potassium tetrachloroaurate(III) [I4/mcm], (100) surface plane, thickness t = 7.1 Å by DFT-LDA → average nearest-neighbor distance 2.417 Å, distance between the top and bottom atomic planes of the slab 5.837 Å, smallest interatomic separation 2.281 Å
WGeSi [I4mm], (100) surface, 6.5 Å film by DFT-LDA → electron work function 5.1 eV
rutile-type vanadium(II) fluoride(001) surface, thickness t = 6.6 Å by GGA-PBE → maximum spin magnetic moment on a single atom 2.641 μ_B
BiSb3O2S4, nanosheet by PBEsol+D3(BJ) (remark: doubtful) → valence band maximum below the vacuum level 5.5 eV
K3Ag6Nb2PS12 [I222] by GGA-PBE → theoretical energy band gap 1.0 eV
ordered Sb2S1.5Te1.5, neutral vacancy on the Sb sublattice (VSb) (next to 5 S and 1 Te) in a sheet, pure-element reservoirs, 20-atom supercell by RPBE (remark: doubtful: it includes the strain energy of another functional's geometry) → E_form 1.0 eV
delafossite copper indium oxide, Mg dopant on a Cu site (MgCu), site fraction 1/7 by vdW-DF2 (remark: doubtful: it includes the strain energy of another functional's geometry) → substitution energy -2.4 eV
alpha-tin monoxide [P4/nmm] by DFT-LDA → formation enthalpy -1.5 eV atom⁻¹; vs measured: formation enthalpy = -68.4 kcal/mol (single crystal, 298 K)
In5AlN6 [P3m1], neutral vacancy on the N sublattice (VN) (site 5 of 6), simulation box of 36 atoms by GGA-PBE → average nearest-neighbor outward relaxation at the defect site -0.069 Å, largest displacement magnitude among host-lattice atoms 0.086 Å
ordered InP0.4As0.4Sb0.2 [I-4m2] by DFT-LDA → Voigt–Reuss–Hill shear modulus 27.88 GPa, E_Hill 72.49 GPa, elastic tensor component C11 103.9 GPa, elastic tensor component C12 29.90 GPa, elastic tensor component C13 47.91 GPa, elastic tensor component C33 84.19 GPa
Be2Zn4TeS2Se3 [Cm] by GLLB-SC → theoretical energy band gap 2.5 eV
Sr2HfSnO6 [C2/m], Al dopant on a Sn site (AlSn), site fraction 1/4 by GGA-PBE (remark: doubtful: the moment doesn't fit the electron count, so bands are partly filled on this k-mesh) → total spin magnetic moment of the cell 0.781 μ_B, maximum spin magnetic moment on a single atom 0.124 μ_B